Calculated properties

At the r2SCAN level, half-Heusler LuNiBi shows a bulk modulus of 93 GPa.